Simulation summary

With GGA-PBEsol, we obtain for tetragonal KBa$_{2}$BiO [P4/mmm, No. 123] a lowest optical phonon frequency at Γ (imaginary shown as negative) of 32.95 cm⁻¹. With r²SCAN-L, we obtain for NbWTiO9 [P3m1] an average DOS within approximately ±0.4 eV of the Fermi level of 0.475 states/eV per atom, a spin polarisation near the Fermi level of -67.14 % and a largest single-site spin moment (m$_{max}$) of 0.546 μB. With rVV10, we obtain for La3Hf2ScGa6 [Cmmm] (remark: doubtful: it includes the strain energy of another functional's geometry) a ΔH$_{f}$ of -0.44 eV/atom. With GGA-PBEsol, we obtain for orthorhombic lanthanum cuprate [Cmce, No. 64] an average DOS within approximately ±0.4 eV of the Fermi level of 0.154 states/eV per atom. With GGA-PBEsol, we obtain for trigonal Ga$_{5}$Al$_{3}$N$_{7}$Sb [P3m1, No. 156] a V/N of 12.8 Å^3/atom. Calculations on triclinic Zn$_{2}$SnSiBiAs$_{3}$ [P1, No. 1] with GGA-PBEsol yield a Voigt–Reuss–Hill shear modulus of 30.54 GPa, a VRH-averaged elastic modulus E of 78.08 GPa, a ν$_{H}$ of 0.279, a speed of sound (longitudinal, polycrystalline) of 4.110 km s⁻¹, a polycrystalline shear wave velocity of 2.277 km s⁻¹ and an elastic Debye temperature θ$_{D}$ of 258.1 K. With r²SCAN, we obtain for trigonal Al$_{6}$AsN$_{5}$ [P31m, No. 157] a polycrystalline shear wave velocity of 5.427 km s⁻¹ and an elastic Debye temperature θ$_{D}$ of 786.0 K. Calculations on orthorhombic La$_{2}$CuAl [Pmm2, No. 25] with rev-vdW-DF2 yield an average DOS within approximately ±0.2 eV of the Fermi level of 0.695 states/eV per atom and a ⟨v$_{F}$⟩ of 3.124 10⁵ m/s.